r2SCAN predicts that Th(CN2)2 [I4/mmm] (gap: own, wavelength: 589, thickness: 500) has a birefringence at 589 nm of 1.051 and a Abbe number of 14.3.
r2SCAN gives WOBr3 [C2/m] an electronic permittivity of 6.29.
r2SCAN+rVV10 gives potassium lithium oxide (KLiO) [P6_3/mmc] a calculated least direct gap of 3.32 eV.
the Bethe-Salpeter equation (on r2SCAN's bands) predicts that K3(BH4)Cl2 [I-4m2] has a binding energy of the lowest singlet exciton by the Bethe-Salpeter equation of 1.447 eV, a height of the first bright exciton above the lowest singlet of 0.000 meV, a total oscillator strength of the first bright exciton of 5.43 per nm³, a best-polarised oscillator strength of the first bright exciton of 8.1 per nm³ and a height of the lowest singlet exciton above the lowest triplet of 202.8 meV.
r2SCAN predicts that ThMgGa intermetallic [P-62m] has a volume of 24.1 Å³ per atom.
r2SCAN predicts that BaTlSn4 [P6/mmm] has a phonon-limited resistivity at 300 K along the best direction of 26.33 μΩ cm, a ratio of the highest to the lowest resistivity by direction of 2.70, a phonon-limited resistivity at 77 K by Ziman's formula in r2SCAN of 7.65 μΩ cm, a rise of the phonon-limited resistivity with temperature at 300 K in r2SCAN of 0.339 % per K, a Drude lifetime of the electrons at 300 K in r2SCAN of 4.7 fs and a plasma energy in r2SCAN of 5.59 eV.
r2SCAN predicts that KGe3NbO9 [P-6c2] has a density of 3.79 g/cm³, an energy above competing phases of 16 meV/atom and a cohesive energy of 5.32 eV/atom.
Boltzmann equation in PET-OMat, on a structure that the potential relaxed and DFT didn't gives titanium iron osmium silicide (TiFeOsSi) [P4/nmm] (temperature: 300) a share of the lattice thermal conductivity that is tunnelling between modes at 300 K by the Boltzmann equation in a learned potential of 1 %, a share of the heat-carrying phonons' scattering that is by four-phonon collisions at 300 K by the Boltzmann equation in a learned potential of 4 % and a free path beyond which half of the heat is carried at 300 K by the Boltzmann equation in a learned potential of 23.8 nm.
HSE06 predicts that La2ZnSi3O10 [P-1] has a calculated least direct gap of 6.33 eV.
r2SCAN predicts that ScTcB2 [Amm2] has a net magnetic moment of 0.00 μB per atom.
r2SCAN predicts that CaPdCu2Zn2 intermetallic [Amm2] has a phonon-limited resistivity at 300 K along the best direction in r2SCAN of 6.83 μΩ cm, a ratio of the highest to the lowest resistivity by direction in r2SCAN of 2.15, a phonon-limited resistivity at 77 K by Ziman's formula in r2SCAN of 1.89 μΩ cm, a rise of the phonon-limited resistivity with temperature at 300 K in r2SCAN of 0.352 % per K, a Drude lifetime of the electrons at 300 K of 12.9 fs and a plasma energy in r2SCAN of 6.04 eV.
r2SCAN predicts that Nb2CuZn3 [R-3m] has a density of 8.53 g/cm³, an energy above competing phases of 9 meV/atom, a cohesive energy of 3.70 eV/atom and a states at Fermi level of 0.57 per eV per atom.